Simulation summary

r2SCAN meta-GGA predicts that ScPtGa4 [Cmcm] has a lightness in the CIE L*a*b* color space of 82, a CIELAB a* of 0.00, a CIE b* of 0.00 and a CIE 1976 a,b chroma of 0.00.
r2SCAN meta-GGA predicts that AlTi$_2$Sb$_3$ [P-4m2, No. 115] has a lightness in the CIE L*a*b* color space of 76, a CIELAB a* of 1, a CIE b* of -2 and a CIE 1976 a,b chroma of 2.
r²SCAN+rVV10 gives Te [C2/m, No. 12] a lightness in the CIE L*a*b* color space of 97, a CIELAB a* of 0.00, a CIE b* of 0.00 and a CIE 1976 a,b chroma of 0.00.
r2SCAN meta-GGA gives SrCd2 [Imma] a lightness in the CIE L*a*b* color space of 85, a CIELAB a* of -1, a CIE b* of 4 and a CIE 1976 a,b chroma of 4.
r²SCAN+rVV10 predicts that Sc$_5$YSb$_6$ [C2/m, No. 12] has a lightness in the CIE L*a*b* color space of 72, a CIELAB a* of 1, a CIE b* of 0.00 and a CIE 1976 a,b chroma of 1.
r2SCAN meta-GGA gives PtNb$_2$Ti [Ama2, No. 40] a lightness in the CIE L*a*b* color space of 86, a CIELAB a* of -1, a CIE b* of 3 and a CIE 1976 a,b chroma of 3.
r2SCAN meta-GGA gives Au$_4$Ag$_3$ [I4/mmm, No. 139] a lightness in the CIE L*a*b* color space of 89, a CIELAB a* of 5, a CIE b* of 19 and a CIE 1976 a,b chroma of 20.
r2SCAN meta-GGA gives Al$_4$CoSr [Pmma, No. 51] a lightness in the CIE L*a*b* color space of 79, a CIELAB a* of 0.00, a CIE b* of 1 and a CIE 1976 a,b chroma of 1.
r2SCAN meta-GGA predicts that AlFe$_3$ [P6$_3$/mmc, No. 194] has a lightness in the CIE L*a*b* color space of 81, a CIELAB a* of 1, a CIE b* of 3 and a CIE 1976 a,b chroma of 3.
r2SCAN meta-GGA gives Pt5GaSn [P4/mmm] a lightness in the CIE L*a*b* color space of 82, a CIELAB a* of 1, a CIE b* of -4 and a CIE 1976 a,b chroma of 4.
r2SCAN meta-GGA gives AuSr$_2$N [Cmcm, No. 63] a lightness in the CIE L*a*b* color space of 69, a CIELAB a* of 5, a CIE b* of 9 and a CIE 1976 a,b chroma of 10.
r2SCAN meta-GGA gives In$_2$Zn$_2$Pt$_4$Ba$_3$ [P-3m1, No. 164] a lightness in the CIE L*a*b* color space of 79, a CIELAB a* of 0.00, a CIE b* of 9 and a CIE 1976 a,b chroma of 9.
r2SCAN meta-GGA predicts that SnZn$_3$Rh$_4$ [R-3m, No. 166] has a lightness in the CIE L*a*b* color space of 78, a CIELAB a* of -1, a CIE b* of 1 and a CIE 1976 a,b chroma of 2.
r2SCAN meta-GGA gives MoSc$_4$Si$_3$ [I4/mcm, No. 140] a lightness in the CIE L*a*b* color space of 74, a CIELAB a* of 2, a CIE b* of 0.00 and a CIE 1976 a,b chroma of 2.
r2SCAN meta-GGA gives Cu$_3$AsS$_4$ [P-43m, No. 215] a lightness in the CIE L*a*b* color space of 60, a CIELAB a* of 2, a CIE b* of 4 and a CIE 1976 a,b chroma of 4.
r2SCAN meta-GGA predicts that SrMgCu2Zn2 [P-3m1] has a lightness in the CIE L*a*b* color space of 86, a CIELAB a* of 9, a CIE b* of 12 and a CIE 1976 a,b chroma of 15.
r2SCAN meta-GGA gives SnNi$_2$Zr$_2$ [Cmmm, No. 65] a lightness in the CIE L*a*b* color space of 77, a CIELAB a* of -1, a CIE b* of 1 and a CIE 1976 a,b chroma of 1.
r2SCAN meta-GGA predicts that LaGaSnGe [Pmmm] has a lightness in the CIE L*a*b* color space of 88, a CIELAB a* of 1, a CIE b* of 4 and a CIE 1976 a,b chroma of 4.
r2SCAN meta-GGA gives Cu$_2$YSe$_3$ [C2/m, No. 12] a lightness in the CIE L*a*b* color space of 54, a CIELAB a* of -2, a CIE b* of -9 and a CIE 1976 a,b chroma of 9.
r2SCAN meta-GGA predicts that Zn$_5$Pt$_2$Rh [I4/mmm, No. 139] has a lightness in the CIE L*a*b* color space of 80, a CIELAB a* of -2, a CIE b* of 13 and a CIE 1976 a,b chroma of 14.
r2SCAN meta-GGA predicts that Pd$_2$ZrLa [P4/mmm, No. 123] has a lightness in the CIE L*a*b* color space of 75, a CIELAB a* of 0.00, a CIE b* of 6 and a CIE 1976 a,b chroma of 6.
r²SCAN+rVV10 gives CaInSb [Cmcm] a lightness in the CIE L*a*b* color space of 73, a CIELAB a* of -3, a CIE b* of -6 and a CIE 1976 a,b chroma of 7.
r2SCAN meta-GGA predicts that AlZnTa$_2$ [Amm2, No. 38] has a lightness in the CIE L*a*b* color space of 77, a CIELAB a* of -3, a CIE b* of 3 and a CIE 1976 a,b chroma of 4.
r2SCAN meta-GGA predicts that AlNi$_4$Y [F-43m, No. 216] has a lightness in the CIE L*a*b* color space of 76, a CIELAB a* of 5, a CIE b* of 3 and a CIE 1976 a,b chroma of 6.